First-principles data

## In₄N₂PSb (Cm, monoclinic)
r2SCAN+SOC results
remark: doubtful: it includes the strain energy of another functional's geometry
formation enthalpy: 0.11 eV atom⁻¹

## Na₂AsH (I4mm, tetragonal)
RPA@r2SCAN results
formation enthalpy: -0.44 eV atom⁻¹